DFT-r2SCAN run on Co2Al5 intermetallic [P63/mmc, no. 194], Al-site Au (next to 6 Al and 6 Co), 1 in 20 (remark: doubtful: the average over energy may be far from the value at the Fermi level itself, and can even change the other way) finished: density of states within about 0.4 eV of the Fermi level = 0.337 states/eV per atom
DFT-r2SCAN run on RuPt8 intermetallic [I4/mmm, no. 139] finished: density of states within about 0.4 eV of the Fermi level = 1.467 states/eV per atom
DFT-r2SCAN run on Zn3Al4Ga intermetallic [R-3m, no. 166] finished: density of states within about 0.4 eV of the Fermi level = 0.316 states/eV per atom, Young's modulus (Hill average) = 66.99 GPa, elastic constant C11 = 108.1 GPa, elastic constant C12 = 58.88 GPa, elastic constant C13 = 82.86 GPa
r2SCAN+D3(BJ) run on ordered WS0.5Te1.5 [Pm, no. 6], W-site Sb (site 2 of 4), 12.5% Sb finished: density of states within about 0.4 eV of the Fermi level = 0.322 states/eV per atom
TM run on Sc3In2Al intermetallic [P4/mmm, no. 123], neutral vacant Sc site (next to 8 In and 4 Sc), 24-atom cell finished: density of states within about 0.4 eV of the Fermi level = 0.745 states/eV per atom
DFT-r2SCAN run on HfTi2Cr2N5 (hafnium titanium chromium nitride) [R3m, no. 160], Ti-site Zr (site 1 of 2), 1 in 8 finished: density of states within about 0.4 eV of the Fermi level = 0.262 states/eV per atom, spin polarisation near the Fermi level = -13.28 %, net spin moment of the cell = 19.96 μB, largest spin moment on one atom = 2.660 μB
DFT-r2SCAN run on HfTi3Ni3Si5 [Pm], neutral Si-on-Ti antisite (next to 3 Ni, 7 Si and 2 Ti), 24-atom cell (remark: doubtful: a label or description may not fit the structure that was computed) finished: density of states within about 0.4 eV of the Fermi level = 0.540 states/eV per atom
DFT-HSE06 run on Ti3WGe4Si4 [P2], Hf substituting for Ti (next to 6 Ge, 4 Si, 2 Ti and 2 W), 1 in 6 finished: density of states within about 0.4 eV of the Fermi level = 0.287 states/eV per atom
SG4 run on Nb4CuSi (niobium copper silicide) [P4/mcc, no. 124] finished: density of states within about 0.4 eV of the Fermi level = 0.868 states/eV per atom
DFT-HSE06 run on IrRh2 intermetallic [I41/amd, no. 141] finished: density of states within about 0.4 eV of the Fermi level = 0.899 states/eV per atom
DFT (LDA) run on NiSi2 [Fm-3m] finished: density of states within about 0.4 eV of the Fermi level = 0.292 states/eV per atom
rev-vdW-DF2 run on Sc2SiBr2 [C2/m, no. 12] finished: density of states within about 0.4 eV of the Fermi level = 0.262 states/eV per atom